Computed values

Formula; Symmetry; Functional; Remark; Atomic volume [Å3/atom]
Ca2PdAu; P21/m; r²SCAN; -; 24.2
CoFe3Ti6Zn2; I4mm; PET-OMat-S (machine-learned potential); -; 13.8
Mo3Se5Te3V; Pm; r²SCAN+D3(BJ); -; 22.3
O9PbSr3Zr2; P-3m1; PBEsol; -; 14.4
BNi2Pd; Cmcm; HSE06; doubtful: it relaxed to a cell whose proportions differ from the given one's by over 8%; 10.3
CoInY2; Cmcm; PET-OMat-S (machine-learned potential); -; 24.0
CaCo2PSi; I4mm; PBEsol; -; 13.9
CrMoN4Ta2; P-6m2; PBEsol; -; 9.7
Co3Fe13; P4/mmm; r²SCAN; -; 11.5
Co2HfIn2Ni2Zr; P-4m2; PBEsol; -; 14.9
AgCu5Ni; R3m; r²SCAN; -; 12.2
Ti5In; Amm2; MACE-MPA-0 (machine-learned potential); -; 18.0
CdGeInSe4Tl; I222; LDA; -; 24.7
FePd3Ti4; P4/mmm; PBEsol; -; 14.4
GeNi4Pd2Pt2Si3; Pm; r²SCAN; -; 12.9
Al2Cu2Pd2TiZr; P-4m2; AM05; -; 14.8
Co2CuPtRu4; P4mm; SevenNet-l3i5 (machine-learned potential); -; 13.0
Ag2RhI6; R-3; LDA; -; 29.3
Ge2HfO8Si; Immm; LAK; -; 9.9
Nb5W4; I4/mmm; SevenNet-l3i5 (machine-learned potential); -; 17.3
La2Ni3Pd4; Fmmm; PBEsol; -; 16.5
Ag3CuLa4; P4/mmm; GAM; -; 29.3
CuPt2W; Cmmm; PET-OMat-S (machine-learned potential); -; 14.7
Co2Lu4Sn5; C2/m; HSEsol; -; 21.5